Simulation summary

| Compound | Symmetry | System | Method | Volume [Å³/atom] |
|---|---|---|---|---|
| Ba2TiSnO6 | Fm-3m | at 6 GPa | HSE06 | 12.9 |
| Ti3Co2Ag | No. 123 | - | MACE-MPA-0 (machine-learned potential) | 14.6 |
| In5AlAs6 | P-4m2 | - | PET-OMat-S (machine-learned potential) | 28.5 |
| BAl2N3 | No. 44 | - | r2SCAN | 8.8 |